Computed values

An N atom (bonded to 2 C and Si, and to Hf of the surface) of intact adsorbed SiMe3(NMe2) on surface-hydroxylated m-HfO2(-111) (2.3 OH_t and 2.3 OH_br per nm²) (coverage = 0.76/nm2) was studied in HSE06 ΔSCF on r²SCAN+rVV10 geometries (remark: not checked against measurements), where its core-level N 1s binding-energy shift (relative to N bonded to 2 C and Si in gaseous SiMe3(NMe2)) equals 0.44 eV.